Computed values

Within rSCAN, Ag2 Be1 Br2 I2 (space group Fmm2) (remark: doubtful: it includes the strain energy of another functional's geometry) is found to have an energy of mixing from BeAg2I4 and BeAg2Br4 in the I-42m structure of -1.567 meV/atom.